According to r2SCAN+rVV10+SOC, Nb3Se2Te4 (P3m1, no. 156) (at 1 GPa) has a volume of 25 Å³/atom.